First-principles data

Crystal  Space group  Case  Theory  Result
TaWO4(100) surface  Pmn21  4.1 Å slab  r2SCAN  mean distance to the nearest neighbour 1.947 Å; distance between the film's outermost nuclei 2.768 Å; shortest distance between two atoms 1.918 Å
Sc2HfCu(110) surface  P4/mmm  4.4 Å slab  r2SCAN  mean distance to the nearest neighbour 2.650 Å; distance between the film's outermost nuclei 2.206 Å; shortest distance between two atoms 2.573 Å
Sn4SbP2(10-11) surface  R-3m  10.5 Å slab  PBEsol  mean distance to the nearest neighbour 2.716 Å; distance between the film's outermost nuclei 9.474 Å; shortest distance between two atoms 2.571 Å
Fe2Pd6Ag  -  (001) slab, roughly 8 angstroms thick, using the ordered phase's crystallographic axes, outermost iron atoms replaced by nickel  PBEsol  mean distance to the nearest neighbour 2.512 Å; height between the outermost atoms 6.237 Å; distance from a replaced site to the nearest atom of the rest of the film 2.419 Å
ordered ZnS0.75Te0.25(11-20) surface  R3m  7.8 Å slab  HSE06  mean distance to the nearest neighbour 2.331 Å; distance between the film's outermost nuclei 7.136 Å; shortest distance between two atoms 2.270 Å
Y2Ni2Sn(010) surface  Immm  8.3 Å slab  r2SCAN  mean distance to the nearest neighbour 2.592 Å; distance between the film's outermost nuclei 7.290 Å; shortest distance between two atoms 2.203 Å
MgFe6Ge4(10-11) surface  R-3m  12.6 Å slab  PBEsol  mean distance to the nearest neighbour 2.392 Å; distance between the film's outermost nuclei 12.15 Å; shortest distance between two atoms 2.275 Å
RbTmO2(11-20) surface  R-3m  3.4 Å slab  PBEsol  mean distance to the nearest neighbour 2.256 Å; distance between the film's outermost nuclei 2.257 Å; shortest distance between two atoms 2.075 Å
TiCo2Al  -  (100) slab, roughly 9 angstroms thick, using the ordered phase's crystallographic axes, outermost aluminum atoms replaced by magnesium  PBEsol  mean distance to the nearest neighbour 2.413 Å; height between the outermost atoms 8.779 Å; distance from a replaced site to the nearest atom of the rest of the film 2.714 Å
Pd4BiAs3  Imm2  (100) surface, 9.7 Å film  r2SCAN  mean distance to the nearest neighbour 2.507 Å; distance between the film's outermost nuclei 7.947 Å; shortest distance between two atoms 2.396 Å
Sc2ZnGa(110) surface  Fm-3m  9.3 Å slab  r2SCAN  mean distance to the nearest neighbour 2.883 Å; distance between the film's outermost nuclei 7.228 Å; shortest distance between two atoms 2.878 Å
MnS2  R-3m  sheet, 1 layer  rVV10  mean distance to the nearest neighbour 2.352 Å; height between the outermost atoms 2.675 Å; lattice constant a 3.352 Å
Nb4W3(0001) surface  R-3m  6.5 Å slab  r2SCAN  mean distance to the nearest neighbour 2.644 Å; distance between the film's outermost nuclei 5.014 Å; shortest distance between two atoms 2.507 Å
Ir2PdSi2  P4/mbm  (100) surface, 10.5 Å film  r2SCAN  mean distance to the nearest neighbour 2.436 Å; distance between the film's outermost nuclei 8.980 Å; shortest distance between two atoms 2.389 Å
MgLaCu  P-62m  (10-10) surface, 6.6 Å film  r2SCAN  mean distance to the nearest neighbour 2.855 Å; distance between the film's outermost nuclei 5.312 Å; shortest distance between two atoms 2.648 Å
Zr3NbGa2C2  P3m1  (11-20) surface, 8.1 Å film  r2SCAN  mean distance to the nearest neighbour 2.283 Å; distance between the film's outermost nuclei 6.661 Å; shortest distance between two atoms 2.066 Å
ordered Hf0.5Zr0.5Si(110) surface  P4/mmm  10.6 Å slab  r2SCAN  mean distance to the nearest neighbour 2.647 Å; distance between the film's outermost nuclei 8.429 Å; shortest distance between two atoms 2.601 Å
ordered In0.5Al0.5Se(100) surface  I4/mcm  8.1 Å slab  r2SCAN  mean distance to the nearest neighbour 2.504 Å; distance between the film's outermost nuclei 6.554 Å; shortest distance between two atoms 2.385 Å
CdSb2(0001) surface  P-3m1  21.9 Å slab  r2SCAN  mean distance to the nearest neighbour 2.954 Å; distance between the film's outermost nuclei 19.75 Å; shortest distance between two atoms 2.841 Å
ZrIrPdAl(110) surface  F-43m  4.5 Å slab  r2SCAN  mean distance to the nearest neighbour 2.594 Å; distance between the film's outermost nuclei 2.390 Å; shortest distance between two atoms 2.561 Å
FePdNi3(001) surface  P-1  10.7 Å slab  r2SCAN  mean distance to the nearest neighbour 2.446 Å; distance between the film's outermost nuclei 9.644 Å; shortest distance between two atoms 2.400 Å
Zr3Co2Cu(110) surface  P4/mmm  9.0 Å slab  r2SCAN  mean distance to the nearest neighbour 2.563 Å; distance between the film's outermost nuclei 6.990 Å; shortest distance between two atoms 2.499 Å
α-elemental tantalum(311) surface  -  6.4 Å slab  r2SCAN  mean distance to the nearest neighbour 2.697 Å; distance between the film's outermost nuclei 5.378 Å; shortest distance between two atoms 2.581 Å
Hf4FeGa(110) surface  P4/mcc  9.0 Å slab  r2SCAN  mean distance to the nearest neighbour 2.621 Å; distance between the film's outermost nuclei 8.236 Å; shortest distance between two atoms 2.396 Å